Simulation summary

compound & space group & method & RI (long-wavelength limit) & ion-clamped dielectric constant & refractive index at a wavelength of 589 nm & optical birefringence (λ → ∞) & birefringence Δn at 589 nm & Abbe value \\
\hline
FrGaO2 & Ima2, no. 46 & r2SCAN shifted to the HSE06 gap & 1.83 & 3.36 & 1.86 & 0.007 & 0.007 & 40 \\
AlBeGaSe4 & I-4, no. 82 & r2SCAN shifted to the HSE06 gap & 2.46 & 6.04 & 2.60 & 0.036 & 0.043 & 13 \\